Crystal	System	Functional	Remark	Result
freestanding ZrO2 membrane with (101) faces and 5 cation layers, derived from the polar oIII polymorph (Pca2_1)	polar axis c, bare, faces named by its polarization as cut	r²SCAN+rVV10	not checked against measurements; the film left that phase as it relaxed, and what it became depends on the search	effective coordination number in cation layer 1 (counted from the polarization's positive face) 5.1; effective coordination number in cation layer 2 (counted from the polarization's positive face) 5.9; effective coordination number in cation layer 3 (counted from the polarization's positive face) 5.8; effective coordination number in cation layer 4 (counted from the polarization's positive face) 5.9; effective coordination number in cation layer 5 (counted from the polarization's positive face) 5.1
freestanding Hf0.5Zr0.5O2 membrane with (110) faces and 8 cation layers, derived from the polar oIII polymorph (Pca2_1)	polar axis c, Hf and Zr in alternate planes, 1×2 cell, bare	r²SCAN+rVV10	not checked against measurements	effective coordination number in cation layer 1 (counted from the surface, mean of both faces) 5.3; effective coordination number in cation layer 2 (counted from the surface, mean of both faces) 6.6; effective coordination number in cation layer 3 (counted from the surface, mean of both faces) 6.9; effective coordination number in cation layer 4 (counted from the surface, mean of both faces) 6.8